DFT results

At the rev-vdW-DF2//r²SCAN+rVV10 level, the reaction MoCp2H2 → C10H11Mo* + H* (by C-H scission; MoCp2H2 = bis(cyclopentadienyl)dihydridomolybdenum) on bare platinum(111) (simulation cell cross-section 1.07 nm²) (remark: r2SCAN+rVV10 missed its lab check on barriers; its electronic state is in doubt) shows a ΔETS (vs. separated reactants) of -2.08 eV.

According to HISS, a Si dangling bond (backed by three N) with added H near the interface of SiO2 on Si3N4 (6.8 Å from interface 1 on the amorphous Si3N4 side) (remark: one site in one model; a lower structure may be missing; not checked against measurements) has an energy required to remove the H atom to a free atom, with the Fermi level at the VBM of amorphous Si3N4 of -0.29 eV, a detachment energy of hydrogen as a free atom when the Fermi level lies at midgap of amorphous Si3N4 of 2.35 eV and a H binding energy with EF at the conduction band edge of a-Si3N4 (free-atom reference, positive = bound) of 2.55 eV.

At the optB88-vdW//r²SCAN+rVV10 level, the reaction O-[C3H9Si]* + MoO2Cl2 → O-MoO2Cl* + [C3H9Si]Cl at a full inhibitor layer of (dimethylamino)trimethylsilane (bound by SiMe3(NMe2) + H* → SiC3H9* + C2H7N; 3.0 per nm²), less one molecule per cell, on hydroxylated monoclinic ZrO2(-111), with 4.5 bridging OH per nm² (1.33 nm² cell) (remark: not checked against measurements) shows a ΔETS (vs. separated reactants) of -0.48 eV, an Ea from the adsorbed state of 1.46 eV, an adsorbed-product state energy with respect to the isolated reactants of -2.01 eV and an overall energy change of reaction from isolated reactants to isolated products of -0.98 eV.

At the rev-vdW-DF2//r²SCAN+rVV10 level, a full inhibitor layer of butanethiol (bound by BuSH → C4H9S* + ½ H2) on bare Co(0001) (1.47 nm² cell, 6.1 molecules per nm²) (remark: r2SCAN+rVV10 missed its lab check on layers' densities and losses) shows a mean energy of reaction per molecule of -1.81 eV and a ΔE for re-adding the most weakly bound molecule to the layer of -1.95 eV.

At the r²SCAN+rVV10 level, magnesium-doped wurtzite ZnO (25% of cation sites) with dopants filling consecutive basal planes in turn (variable-cell relaxation to zero stress, Zn36Mg12O48 supercell) (remark: not checked against measurements) shows a piezoelectrically stiffened longitudinal sound velocity along the c axis of 6.76 km/s.

According to HISS, a Si dangling bond (backed by two Si and one Ge, a centre of the Pb family) near the interface of Si0.5Ge0.5(001)/SiO2 interface with Si0.5Ge0.5 pseudomorphically strained to Si (0.9 Å into the Si0.5Ge0.5 from interface 1, Fermi level at the VBM of Si0.5Ge0.5, against H2 molecules) (remark: one site in one model; not checked against measurements) has a formation energy of the charge state +1 defect from the hydrogen-passivated site of 1.57 eV, a formation energy of the charge state 0 defect from the hydrogen-passivated site of 1.23 eV and a formation energy of the charge state -1 defect from the hydrogen-passivated site of 1.85 eV.

At the rev-vdW-DF2 level, C(ads) on CoSi(100) with mixed Co–Si termination and 15.4 Si(ads) per nm² already present (cell cross-section 1.17 nm^2) (remark: the surface itself rearranges) shows a shortest interfacial C–Si bond, adsorbate C to surface Si of 1.84 Å.

At the PBE0-D3(BJ) level, gaseous Zn(acac)2(AsH3) (acac: acetylacetonato) shows a r_min(Zn–O), centre to ligand of 1.935 Å, a max. Zn-O bond length (central atom to ligand) of 1.938 Å, a central-atom-to-ligand Zn-As distance of 3.904 Å, an intrinsic atomic orbital partial charge on the central zinc of 1.53 e and a net Bader charge on the Zn center of 1.39 e.